Computed values

Q: What does r²SCAN give for rhombohedral Ni3Te4 [R-3m, no. 166] (5 GPa)?
A: The change in cell volume is -6.511 %.

Task: estimate the r²SCAN result for tetragonal ordered SrZn2Sn0.25Ge0.25Si1.5 [I-42m, no. 121] (5 GPa).
Answer: change in cell volume -6.222 %

Q: What does PBEsol give for tetragonal MnFePtNi [P4mm, no. 99] (3 GPa) (remark: not the ground state)?
A: The change in cell volume is -1.555 %.

Task: estimate the rev-vdW-DF2 result for hexagonal PF3 [P63, no. 173] (3 GPa).
Answer: change in cell volume -22.93 %

Task: estimate the HSE06 result for rhombohedral ordered Si0.4Ge0.6 [R3m, no. 160] (1.5 GPa).
Answer: change in cell volume -1.718 %

Task: estimate the r2SCAN+rVV10 result for rhombohedral Sn2GeS6 [R-3, no. 148] (4 GPa).
Answer: change in cell volume -8.920 %

Q: What does HSE06+D3 give for nitronium nitrate (N2O5) (0.5 GPa)?
A: The change in cell volume is -2.385 %.

Task: estimate the r²SCAN result for RbGeO [I4/mmm] (at 1 GPa).
Answer: change in cell volume -4.444 %

Q: What does r2SCAN+D3(BJ) give for rhombohedral FeCl2F6 [R-3, no. 148] (4.5 GPa)?
A: The change in cell volume is -12.77 %.

Q: What does r²SCAN give for tetragonal W2B [I4/mcm, no. 140] (6 GPa)?
A: The change in cell volume is -1.662 %.

Task: estimate the HSE06+D3 result for triclinic C4H20B4Cl2N2O6 [P-1, no. 2] (1 GPa).
Answer: change in cell volume -6.502 %

Task: estimate the r²SCAN result for NbSi2C3 [P3m1] (at 3 GPa).
Answer: change in cell volume -1.393 %